Calculated properties

tetragonal DyTi2Ga4 (I4/mmm) was studied in EV93, where its density of states within about 0.4 eV of the Fermi energy equals 1.175 states/eV per atom, its spin polarization near the Fermi level equals -31.01 % and its largest local spin magnetic moment μ_spin equals 4.675 μB.
Within DFT-r2SCAN, the (110) surface of IrNi4Zn5 (P4/mmm) (4.1 Å film) (remark: doubtful: it includes the strain energy of another functional's geometry) is found to have a surface energy of 1.65 J/m2.
A neutral S monovacancy (site 1 of 6) in monoclinic ordered ZnS0.75Se0.25 (Cm) (32-atom supercell, elemental reference states) was studied in r²SCAN+D3(BJ)-ATM (remark: doubtful: it includes the strain energy of another functional's geometry), where its ΔEf equals 4.37 eV.
Within r²SCAN+D3(BJ), Br substituting for S in Hf2TiSSe5 (P3m1) (1 in 4) is found to have a theoretical HOMO-LUMO gap of 0.000 eV.
Within r²SCAN+SOC, a neutral Zn-on-Ag antisite in Y5AgZn2 (Fmmm) (32-atom cell, from the pure elements) (remark: doubtful: it includes the strain energy of another functional's geometry) is found to have a ΔEf of -0.11 eV.
Substitutional As on the Te site in tetragonal ordered Mg0.5Cd0.25Hg0.25Te (I-4) (1 of 16 replaced) was studied in WC (remark: doubtful), where its total spin moment per cell equals 0.235 μB and its largest local spin magnetic moment μ_spin equals 0.071 μB.
Within WC, the monoclinic Ca6S5(010) surface (C2/m) (thickness t = 11.9 Å) is found to have an IP of 3.24 eV.
Within r²SCANh, Ga substituting for Ge in Bi2Ge3O9 (P63/m) (1 in 6) (remark: doubtful) is found to have a total spin moment per cell of 0.499 μB and a largest local spin magnetic moment μ_spin of 0.059 μB.
Within r²SCAN+D3(BJ)-ATM, substitutional Mo on the As site in rhombohedral BaMg2As2O8 (R-3) (1 of 8 replaced) is found to have a total spin moment per cell of 1 μB.
the monoclinic SrAuSbTe3(010) surface (P21/m) (thickness t = 4.4 Å) was studied in DFT-HSE06, where its surface energy equals 0.25 J/m2.
A (001) film of BaSnBi2 (about 9 Å thick (on the ordered crystal's own axes), with Sb for the outermost Bi) was studied in DFT-PBEsol, where its density of states within about 0.2 eV of the Fermi energy equals 0.635 states/eV per atom.
the hexagonal La3Pt2In3(10-10) surface (P-62m) (thickness t = 20.2 Å) was studied in DFT-PBEsol (remark: doubtful), where its density of states within about 0.2 eV of the Fermi energy equals 0.715 states/eV per atom.
Zr substituting for Hf (site 2 of 2) in TiHf2NbO8 (Pmm2) (1 in 4) was studied in DFT-HSE06, where its density of states within about 0.4 eV of the Fermi energy equals 0.091 states/eV per atom.
trigonal Ni2InGa2 (P-3m1) was studied in mBEEF (remark: doubtful: it includes the strain energy of another functional's geometry), where its E_f equals -0.34 eV atom⁻¹.
A neutral S monovacancy (site 6 of 6) in trigonal ordered Cd0.125Zn0.875S0.75Te0.25 (P3m1) (48-atom supercell, elemental reference states) was studied in PET-OMat-S (machine-learned potential), where its ΔEf equals 3.39 eV.
hexagonal Ru3Ni (P-6m2) was studied in DFT-PBEsol, where its atomic volume equals 12.7 A^3/atom.
Within DFT-r2SCAN, the monoclinic Ru2Rh3Pt4(100) surface (C2/m) (thickness t = 10.9 Å) is found to have a surface energy of 2.91 J/m2.
Bi substituting for Te (next to 1 Cd and 3 Mg) in Mg3Cd3S4Te2 (P3m1) (1 in 8) was studied in DFT-r2SCAN, where its substitution energy equals 2.47 eV.
the orthorhombic Pd2In(001) surface (Pnma) (thickness t = 4.1 Å) was studied in r²SCAN+rVV10, where its electron work function equals 4.53 eV.
Within r²SCAN+rVV10, substitutional Hf on the Ti site (site 2 of 4) in rhombohedral Ti4CrCN4 (R3m) (1 of 16 replaced) (remark: doubtful: it includes the strain energy of another functional's geometry) is found to have a substitution energy of 0.37 eV.
Within r²SCAN+SOC, Sc substituting for Ta (site 2 of 2) in Ta4VMoC4 (P-1) (1 in 12) (remark: doubtful: it includes the strain energy of another functional's geometry) is found to have a substitution energy of -0.29 eV.
Within DFT-r2SCAN, substitutional Zn on the Ga site in trigonal Sc3RuGa2Al3 (P31m) (1 of 6 replaced) is found to have a unit cell dimension a of 6.635 Å, a cell length c of 4.145 Å, a mean distance between the dopant and its 9 nearest neighbours of 2.783 Å and a volume change per atom of -0.070 %.
Substitutional Zn on the Ge site in A15 Mo3Ge (Pm-3n) (1 of 8 replaced) was studied in HISS, where its density of states within about 0.4 eV of the Fermi energy equals 0.375 states/eV per atom.
Within mBEEF, a neutral N monovacancy (site 3 of 3) in monoclinic PbN3Cl (P21/m) (40-atom supercell, elemental reference states) (remark: doubtful: it includes the strain energy of another functional's geometry) is found to have a ΔEf of -0.03 eV.
Within DFT-PBEsol, the hR24-tungsten triboride(10-10) surface (thickness t = 7.5 Å) is found to have a theoretical energy gap of 0.00 eV.
Substitutional Nb on the Ta site in monoclinic TaMoAs4 (Cm) (1 of 6 replaced) was studied in DFT-r2SCAN, where its substitution energy equals -0.31 eV.
A neutral In monovacancy (14-fold site) in monoclinic SrMg4In8 (C2/m) (26-atom supercell, elemental reference states) was studied in DFT-HSE06 (remark: doubtful: it includes the strain energy of another functional's geometry), where its ΔEf equals 0.69 eV.
the tetragonal Sc4NiCu3(110) surface (P4/mmm) (thickness t = 4.5 Å) was studied in HISS, where its electron work function equals 3.42 eV.
Within DFT-HSE06, orthorhombic SrAuAl (Pnma) (remark: doubtful: it includes the strain energy of another functional's geometry) is found to have an E_f of -0.60 eV atom⁻¹.
Within DFT-r2SCAN, an atomically thin sheet of monoclinic TiCl3 (titanium trichloride) (C2/c) (2-layer) (remark: doubtful: the cells may differ in a second way, such as a distortion that only some of them made, so their differences needn't come from the stated change) is found to have a theoretical energy gap of 0.52 eV.
Substitutional Ti on the Y site (6-fold site) in rhombohedral Y7FeI12 (R-3) (1 of 14 replaced) was studied in DFT-r2SCAN, where its total spin moment per cell equals 1 μB and its largest local spin magnetic moment μ_spin equals 1.936 μB.
Within SCAN+rVV10, Zr2AlN MAX phase is found to have a density of states within about 0.4 eV of the Fermi energy of 0.368 states/eV per atom.